r²SCAN+rVV10 gives triclinic MgSi₂Se₅ (space group P1) a volume of 26 A^3/atom. r2SCAN predicts that hexagonal Ni₃Co₃MnB₃ (space group P6₃mc) has a volume of 9 A^3/atom.